Calculated properties

Ba2 O10 P2 U1(01-1) surface in P-1, no. 2, terminated by O over 2 O / r2SCAN / outer atoms move out from slab middle (O): 0.00 Å
hexagonal La₂O₃, nitrogen-for-oxygen substitution paired with a vacant oxygen site / r2SCAN (remark: a level of N_O–v_O may be missing) / lowest energy found relative to the nearest pair (charge +1, 4.56 Å apart): 0.11 eV / lowest energy found relative to the nearest pair (charge +1, 5.04 Å apart): 0.02 eV
cubic Y₂O₃ in Ia-3, no. 206, silicon-for-yttrium substitution paired with a vacant yttrium site / HSE06 (remark: the host may rearrange around Si_Y–v_Y(-4); Si_Y–v_Y(-4) may not be converged; some electrons of Si_Y(-2) may be the host's own) / binding energy (positive if they attract) (Fermi level at the conduction band's bottom): -0.05 eV
Mn2 O8 Sr3(01-12) surface in R-3m, no. 166, terminated by O over Sr, O and Mn / r2SCAN+U / filled surface states above valence top: 0.39 eV / tensile surface stress averaged over directions: 0.8 N/m